Compound  Space group  Case  Functional  Result
Si₂GeN₄  #1  Ga_Ge defect (site 2 of 4), substituted fraction x = 1/4  DFT-PBE  a-axis length 5.773 Å; b lattice parameter 7.980 Å; c lattice constant 8.012 Å; average bond length at the dopant site (4 nearest neighbors) 1.899 Å; per-atom volume change ΔV/V0 0.868 %
rock-salt scandium nitride  #225  O_N defect, substituted fraction x = 1/16  DFT-PBEsol  a-axis length 4.467 Å; average bond length at the dopant site (6 nearest neighbors) 2.268 Å; per-atom volume change ΔV/V0 -0.340 %
LiNbO3-type lithium tantalate  -  Zr_Ta defect, substituted fraction x = 1/8  DFT-PBE  a-axis length 5.209 Å; c lattice constant 14.02 Å; average bond length at the dopant site (6 nearest neighbors) 2.096 Å; per-atom volume change ΔV/V0 1.306 %
HfVSi₄  #38  -  DFT-PBE  a-axis length 3.605 Å; b lattice parameter 3.566 Å; c lattice constant 13.81 Å; crystal density 6.394 g/cm^3; average nearest-neighbor distance 2.520 Å; shortest nearest-neighbor distance 2.400 Å